Calculated properties

Q: What does RPBE on rescaled rev-vdW-DF2 geometries give for the Si-terminated tetragonal MoSi2(112) surface with one Si atom at 0.5 Å depth replaced by P (remark: the same calculation in rev-vdW-DF2 missed its lab check on pure metals)?
A: The substitution energy (P taken from gaseous PH3 minus 3/2 H2, Si returned to solid Si) is -0.27 eV and the segregation energy (from the like site 4.4 Å deep, negative if this site is favored) is -0.49 eV.

Q: What does r²SCAN+rVV10 on rescaled rev-vdW-DF2 geometries give for As in place of one Rh atom 1.2 Å below the Rh(110) surface (As relaxes off the site) (remark: the same calculation in rev-vdW-DF2 missed its lab check on pure metals)?
A: The substitution energy (As taken from gaseous AsH3 minus 3/2 H2, Rh returned to solid Rh) is -2.06 eV and the segregation energy (from the like site 5.2 Å deep, negative if this site is favored) is -1.21 eV.

Task: estimate the RPBE on rescaled rev-vdW-DF2 geometries result for one substitutional nitrogen atom on the titanium sublattice 2.8 Å beneath the Si/Ti-terminated (131) facet of TiSi2 in the C54 structure (a < b < c setting, N relaxes off-site) (remark: the same calculation in rev-vdW-DF2 missed its lab check on pure metals).
Answer: substitution energy (N taken from gaseous NH3 minus 3/2 H2, Ti returned to solid Ti) 4.25 eV and segregation energy (from the like site 4.6 Å deep, negative if this site is favored) -0.35 eV

Q: What does rev-vdW-DF2 give for In in place of one Ir atom 2.2 Å below the Ir(111) surface (remark: this method missed its lab check on pure metals)?
A: The substitution energy (In taken from gaseous InH3 minus 3/2 H2, Ir returned to solid Ir) is -1.55 eV and the segregation energy (from the like site 4.4 Å deep, negative if this site is favored) is -0.26 eV.

Task: estimate the RPBE on rescaled rev-vdW-DF2 geometries result for substitutional O on one Al site 2.8 Å below the Al-terminated RuAl(100) surface (O does not stay on-site when relaxed) (remark: the same calculation in rev-vdW-DF2 missed its lab check on pure metals).
Answer: substitution energy (O taken from gaseous H2O minus H2, Al returned to solid Al) 4.96 eV and segregation energy (from the like site 5.8 Å deep, negative if this site is favored) -0.22 eV

Q: What does BEEF-vdW on rescaled rev-vdW-DF2 geometries give for substitutional Ga on one Si site 6.1 Å below the Si-terminated CoSi2(111) surface (remark: the same calculation in rev-vdW-DF2 missed its lab check on pure metals; the thin clean slab is slightly more stable with its upper planes slid)?
A: The substitution energy (Ga taken from gaseous GaH3 minus 3/2 H2, Si returned to solid Si) is -0.69 eV.

Q: What does BEEF-vdW on rescaled rev-vdW-DF2 geometries give for Al substituting for one Ru atom at a depth of 4.6 Å in Ru(10-10) (remark: the same calculation in rev-vdW-DF2 missed its lab check on pure metals)?
A: The substitution energy (Al taken from solid Al, Ru returned to solid Ru) is -0.68 eV.